Q: What does rev-vdW-DF2 give for CHCC(O)CHCHCC(a) → CCCHCHCO(a) + CHC(a) on the rhodium (100) surface?
A: The stretched C–C distance of the dissociating bond in the transition state is 1.95 Å, the imaginary frequency of the transition state (magnitude, rigid slab) is 513 cm^-1, the transition-state net Bader charge of the adsorbate is -0.97 e and the ΔE$_{ZPE}$‡ for the forward reaction is -0.08 eV.

Q: What does rev-vdW-DF2 give for the reaction CHCC* → CH* + C2* on N-terminated ε-TaN(10-11)?
A: The stretched C–C distance of the dissociating bond in the transition state is 2.06 Å, the imaginary frequency of the transition state (magnitude, rigid slab) is 180 cm^-1, the transition-state net Bader charge of the adsorbate is -1.48 e and the ΔE$_{ZPE}$‡ for the forward reaction is 0.01 eV.